Simulation summary

| Formula | Symmetry | System | Theory | Remark | Work function [eV] | lab value |
|---|---|---|---|---|---|---|
| W2MoGe2Si4 | Fmm2 | (100) surface, 9.2 Å film | DFT-r2SCAN | - | 4.36 | - |
| hafnium titanium nitride HfTi₂N₃ | No. 71 | (001)-oriented surface, t_film = 18.5 Å | DFT-PBE | - | 3.25 | - |
| FeB-type TiSi | Pnma | (001) surface, 5.0 Å film | DFT-PBEsol | - | 4.36 | - |
| V-Mo-Ru compound V₂MoRu | No. 225 | (110)-oriented surface, t_film = 4.2 Å | DFT-PBEsol | - | 4.59 | - |
| Ni-Al compound NiAl₆ | No. 166 | (112̄0)-oriented surface, t_film = 4.2 Å | DFT-PBEsol | - | 4.34 | - |
| α-Ti | No. 194 | (0001)-oriented surface, t_film = 6.9 Å | DFT-PBEsol | - | 4.54 | work function = 4.45 eV (hcp, (0001) face) |
| Ni3In2Sb2 | C2/m | (001) surface, 9.9 Å film | DFT-r2SCAN | - | 3.85 | - |
| CuSnO2 | P4mm | sheet, 2 layers | DFT (LDA) | doubtful | 5.48 | - |